Computed values

Within r2SCAN-L, Ag2InGaSeTe3 (No. 8) (Cm order with 50% unlike pairs) (remark: doubtful: it includes the strain energy of another functional's geometry) is found to have an energy relative to the P1 order with 67% unlike pairs of 28.09 meV/atom.
Within LAK, Ag2Al2S2TeSe (No. 1) (P1 order with 50% unlike pairs) (remark: doubtful: it includes the strain energy of another functional's geometry) is found to have an energy relative to the P1 order with 67% unlike pairs of 202.7 meV/atom.